Simulation summary

Formula; System; Method; Remark; Result
V_O near the a-Y2O3/a-SiO2 interface; 5.6 Å from interface 1 in a-SiO2, coordinated by 2 Si; r²SCAN; "one site in one model; includes a wider rearrangement of the stack; an unsure charge correction; the same calculation in HSE06 missed its lab check"; U_eff = E(q+1) + E(q−1) − 2E(q) at q = +1 -1.91 eV
V_C near the interface in SiO2/4H-SiC model 3, with SiO2 on both polar faces; SiC side of interface 1 between Si-face 4H-SiC(0001) and SiO2, depth 3.8 Å, site with bonds to 4 Si; r²SCAN; "one site in one model; the same calculation in HSE06 missed its lab check"; "U_eff = E(q+1) + E(q−1) − 2E(q) at q = +1 0.29 eV; U_eff = E(q+1) + E(q−1) − 2E(q) at q = 0 1.05 eV; U_eff = E(q+1) + E(q−1) − 2E(q) at q = -1 0.15 eV"
O vacancy near the interface of orthorhombic HfO2(100) on amorphous SiO2; distance from interface 1 into o-HfO2: 0.3 Å, site bonded to 2 hafnium and 1 silicon atoms; HISS; "one site in one model; the same calculation in HSE06 missed its lab check"; U_eff = E(q+1) + E(q−1) − 2E(q) at q = -1 0.14 eV
interstitial O2 in amorphous Ga-Zn-O (Ga:Zn = 2:1); mean over sites next to voids; HSE06 (relaxed in HSE06); "a learned potential made the glass; not checked against measurements, and a related check on crystals missed"; correlation energy U 0.13 eV
interstitial-type O defect near the boundary of non-crystalline HfO2 on non-crystalline Al2O3; inside the amorphous HfO2 film, 4.4 Å off interface 2, +2 state bonded to 1 hafnium and 2 oxygen, -2 state bonded to 3 hafnium; HSE06; "one site in one model; not converged with the cell's size; this method missed its lab check"; "U_eff = E(q+1) + E(q−1) − 2E(q) at q = 0 1.19 eV; U_eff = E(q+1) + E(q−1) − 2E(q) at q = -1 -1.26 eV"
interstitial Ag near the interface of amorphous Al2O3 on amorphous InGaZn4O7; 0.1 Å into the amorphous InGaZn4O7 from interface 1, bonded to 4 O at charge +3, bonded to 4 O + 1 Zn at charge +1; HISS; "one site in one model; includes a wider rearrangement of the stack; the defect moves or rebonds away from this site; not converged with the cell's size; its depth differs with its charge"; U_eff = E(q+1) + E(q−1) − 2E(q) at q = +2 0.50 eV
interstitial-type O defect near the boundary of non-crystalline Al2O3 on non-crystalline In3GaZn2O8; 2.5 Å into the amorphous In3GaZn2O8 from interface 2, bonded to 1 Ga + 2 In + 1 Zn at charge +1, bonded to 3 In + 1 Zn at charge -2; HSE06; "one site in one model; not converged with the cell's size; this method missed its lab check"; U_eff = E(q+1) + E(q−1) − 2E(q) at q = -1 -1.24 eV
interstitial O in the near-interface region of the Al2O3/Al0.25Ga0.75N(0001) system; 5.4 Å into the Al0.25Ga0.75N from interface 2, the N face, (000-1), of Al0.25Ga0.75N against Al2O3, bonded to 2 Al + 2 Ga at charge +2, bonded to 2 Al + 1 N at charge 0; TASK; "one site in one model; includes a wider rearrangement of the stack; the defect moves or rebonds away from this site; the same calculation in HSE06 missed its lab check"; U_eff = E(q+1) + E(q−1) − 2E(q) at q = +1 -0.20 eV